TPSS predicts that IrRhCo$_{2}$ [#8] (+2% uniaxial strain along [010]) has a theoretical energy band gap of 0.00 eV. MACE-MPA-0 (machine-learned potential) gives c-HfO$_{2}$ a bulk modulus B$_{0}$ of 248 GPa. As measured, HfO2 (PbCl2 type, Pnma) has a bulk modulus of 340 GPa.